{"compound": "B2 RuAl", "system": "W replacing Al (W_Al), substitution level 1/16", "method": "DFT (PBEsol)", "substitutional energy [eV]": 0.3}